## α-cristobalite SiO2(101) with 4.9 single silanols per nm², band of the torsion of OH bonded to Hf (one mode per cell) at the reacting site before the step Hf-O-H* + HfCl4 → Hf-O-HfCl3* + HCl (earlier: HfCl4 binds at O-H and loses Cl as HCl, then H2O replaces the grafted group's Cl with OH, releasing HCl (three times)), 1.6 nm² cell
GGA-PBEsol results
remark: not checked against measurements; less sure, as it couples to atoms that were held
infrared intensity per cell for polarization perpendicular to the surface: 11 km/mol

## clean Si(001)-2×1, band of the bend of SiH bonded to three Si (2 modes per cell) at the reacting site after the step SiH4(g) → SiH3* + H* (at the two atoms of one dimer (bare Si and bare Si)), 2.4 nm² cell
rev-vdW-DF2 results
remark: not checked against measurements; the product may have lower forms
infrared intensity per cell for polarization perpendicular to the surface: 0.2 km/mol

## β-Si₃N₄(0001) with NH₂ and NH coverages of 6.0 and 6.0 nm⁻², band of the antisymmetric deformation of CH3 bonded to Si (6 modes per cell) at the reacting site after the step N-H* + SiMe3Cl → N-SiMe3* + HCl, 1.5 nm² cell
r²SCAN+rVV10 results
remark: not checked against measurements; the product may have lower forms
infrared intensity per cell for polarization perpendicular to the surface: 5.7 km/mol